DFT results

[PBEsol on rescaled r2SCAN geometries] Pt2Si (I4/mmm): bulk density of states at the Fermi energy = 0.248 states/(eV atom)